Calculated properties

an independent-particle absorption spectrum (r2SCAN, shifted to HSE06's gap) predicts that Ba2HBr2F (P4/nmm) (gap: HSE06, wavelength: 589, thickness: 500) has a calculated blueshift of the optical absorption onset from the electronic band gap of 0.59 eV, a refractive index n (λ = 589 nm) of 1.86 and a birefringence Δn at 589 nm of 0.010.

an independent-particle absorption spectrum (r2SCAN+U, shifted to HSE06's gap) gives Sr2CeO4 (Pbam) (gap: HSE06, wavelength: 589, thickness: 500) a calculated blueshift of the optical absorption onset from the electronic band gap of 0.10 eV, a refractive index n (λ = 589 nm) of 1.98 and a birefringence Δn at 589 nm of 0.052.